Computed values

According to ωB97M-V//PBE0-D3(BJ), the gas-phase reaction SiH2I2 + NH3 → SiHI2(NH2) + H2 (remark: not checked against measurements; the barrier from the reactants' complex may be much higher) has a HTS − ΣH(separated reactants) at 298 K, one step of 144.6 kJ mol⁻¹, a one-step Gibbs free energy barrier at 298 K and 1 bar relative to the separated reactants of 187 kJ mol⁻¹, a one-step Gibbs free energy barrier at 500 K and 1 bar relative to the separated reactants of 216 kJ mol⁻¹ and a one-step Gibbs free energy barrier at 700 K and 1 bar relative to the separated reactants of 245 kJ mol⁻¹.
At the LAK with a full core hole on r2SCAN geometries level, an O atom (neighbours Zn at 1.95 Å (which has 4 O), In at 2.11 Å (5 O), In at 2.16 Å (6 O), In at 2.24 Å (6 O)) in amorphous In-Ga-Zn oxide (In:Ga:Zn = 2:2:1) (defect-free, quenched sample 3, 1 eV broadening, energy scale calibrated to ZnO's measured peak) (remark: not checked against measurements; a learned potential made the glass) shows a σ_peak (O K-edge absorption, 1st of 5 peaks) of 1.02 Mb, an O K-edge XAS peak cross-section (peak 2 of 5) of 0.86 Mb, a photoabsorption cross-section σ at the 3rd of 5 O K-edge peaks of 0.75 Mb, a peak absorption cross section σ_peak at the oxygen K edge (4th peak out of 5) of 0.42 Mb and a peak absorption cross section σ_peak at the oxygen K edge (5th peak out of 5) of 0.39 Mb.